We ran WC on NiCdSb4 (P21/c) and found that its volume is 23.7 Å³ per atom. We ran GGA-PBEsol on neutral Oᵢ in Ga₂AlN₃ (Imm2, No. 44) (30-site supercell) and found that its largest shift of a host atom is 0.609 Å. We ran DFT-LDA on the (010) surface of CdZnO2 (Pmc21) (12.1 Å film) and found that its electron affinity is 5.46 eV. When Zn substituting for Si in MnP-type PdSi (Pnma) (1 in 16) is calculated with GGA-PBE, the density of states within about 0.4 eV of the Fermi level is 0.265 states/eV per atom.